Computed values

Within MACE-MPA-0 (machine-learned potential), HfPdAuGa (space group F4̄3m) is found to have an enthalpy of formation of -0.6 eV atom⁻¹. Within HSE06, Ta₃NbAsSb₃ (space group Cm) (remark: doubtful: it includes the strain energy of another functional's geometry) is found to have an enthalpy of formation of -0.3 eV atom⁻¹. ordered W₁.₅Mo₁.₅Ru (space group P4̄m2) was studied in PET-OMat-S (machine-learned potential), where its enthalpy of formation equals 0.2 eV atom⁻¹. Rb₂Ca₂H₄ClF (space group I4/mmm) was studied in r²SCAN+SOC, where its enthalpy of formation equals -1.4 eV atom⁻¹. Within WC, RbNaCdTe₂ (space group I4̄m2) is found to have an enthalpy of formation of -0.8 eV atom⁻¹. SnAs₂O₆F₂ (space group P3̄m1) was studied in SevenNet-0+D3(BJ) (machine-learned potential), where its enthalpy of formation equals -1.5 eV atom⁻¹. Co₅PtNi₂ (space group I4/mmm) was studied in r2SCAN, where its enthalpy of formation equals 0.0 eV atom⁻¹. ordered Cd₀.₆Zn₀.₄Te (space group I4̄m2) was studied in PET-MAD-S 1.6 (machine-learned potential), where its enthalpy of formation equals -0.6 eV atom⁻¹. Within HSE06, Zr₄TiHfN₆ (space group P3m1) (remark: doubtful: it includes the strain energy of another functional's geometry) is found to have an enthalpy of formation of -1.8 eV atom⁻¹. Within MS-B86bl, SrLa2InN (space group P4/mmm) is found to have an enthalpy of formation of -0.7 eV atom⁻¹. CdSb2 (space group I4122) was studied in PET-OMAD-S (machine-learned potential), where its enthalpy of formation equals 0.0 eV atom⁻¹. Within r2SCAN, Ga2B3As3Sb2 (space group Imm2) is found to have an enthalpy of formation of 0.1 eV atom⁻¹. Within RPA@r²SCAN, KHF₂ (space group R3̄m) is found to have an enthalpy of formation of -2.4 eV atom⁻¹. Experiment gives KHF2 (I4/mcm) a formation enthalpy of -927.7 kJ/mol (298.15 K). Within HSE06, NaAgPtBr₆ (space group P312) is found to have an enthalpy of formation of -0.7 eV atom⁻¹. Mg₂Sc₆N (space group Fm3̄m) was studied in r2SCAN, where its enthalpy of formation equals -0.5 eV atom⁻¹. Ta₂VCN₂ (space group Cm) was studied in PBEsol, where its enthalpy of formation equals -1.0 eV atom⁻¹. MgB₂GeN₄ (space group I4̄2m) was studied in LDA (remark: doubtful: it includes the strain energy of another functional's geometry), where its enthalpy of formation equals -0.8 eV atom⁻¹. Within r²SCAN+D3(BJ), In2Si2Te3S3 (space group Cm) is found to have an enthalpy of formation of -0.5 eV atom⁻¹. Within PET-OMat-S (machine-learned potential), PdRh₂Ga₃ (space group P4/mmm) is found to have an enthalpy of formation of -0.6 eV atom⁻¹. Within r²SCAN+SOC, RuB (space group P6₃/mmc) is found to have an enthalpy of formation of -0.2 eV atom⁻¹. Sc₃Ni₂Zn (space group P4/mmm) was studied in rMS-RPBEl, where its enthalpy of formation equals -0.4 eV atom⁻¹. Within SCAN+rVV10, Pb₃CdSe₃Te (space group R3m) (remark: doubtful: it includes the strain energy of another functional's geometry) is found to have an enthalpy of formation of -0.5 eV atom⁻¹. La₂Si₂O₇ (space group C2/m) was studied in r²SCAN+D3(BJ)-ATM, where its enthalpy of formation equals -3.5 eV atom⁻¹. PdPt₅Ge₃ (space group Amm2) was studied in r2SCAN, where its enthalpy of formation equals -0.4 eV atom⁻¹. Within LDA, ordered Sc₀.₅In₀.₅N (space group P4/nmm) (remark: doubtful: it includes the strain energy of another functional's geometry) is found to have an enthalpy of formation of -1.1 eV atom⁻¹. Within PBEsol, Cu₂Sn₃ (space group P3̄m1) is found to have an enthalpy of formation of 0.1 eV atom⁻¹. Within MACE-MPA-0 (machine-learned potential), In₄AuAs₅ (space group Imm2) is found to have an enthalpy of formation of -0.1 eV atom⁻¹. Within PBEsol, ordered PbGe₀.₅Si₄.₅ (space group P3m1) is found to have an enthalpy of formation of 0.2 eV atom⁻¹. W₃Te (space group Pm3̄n) was studied in HSE06 (remark: doubtful: it includes the strain energy of another functional's geometry), where its enthalpy of formation equals 0.9 eV atom⁻¹. Within optB88-vdW, Sc₂InAl₂N₅ (space group C2/m) (remark: doubtful: it includes the strain energy of another functional's geometry) is found to have an enthalpy of formation of -1.5 eV atom⁻¹. Within PBEsol, Na4TlI5 (space group Immm) is found to have an enthalpy of formation of -1.3 eV atom⁻¹. Within HSE06, Sr2Cu (space group Pnnm) is found to have an enthalpy of formation of 0.0 eV atom⁻¹.